Simulation summary

We ran rev-vdW-DF2 on SiFCH3 adsorbed on Co/Si-terminated CoSi(100) and found that its shortest bond from adsorbate Si to surface Co is 2.11 Å, its shortest bond from adsorbate Si to surface Si is 2.83 Å, its C-H bond length within the adsorbate is 1.10 Å, its C-Si bond length within the adsorbate is 1.87 Å and its Si-F bond length within the adsorbate is 1.62 Å.

When the SiH₂ adsorption complex on clean Co(0001) (molecular adsorption, coverage 1.19 nm⁻²) is calculated with r2SCAN+rVV10, the shortest bond from adsorbate Si to surface Co is 2.21 Å, the shortest bond from adsorbate H to surface Co is 1.60 Å and the largest change in Si-H bond length on adsorption is 0.196 Å.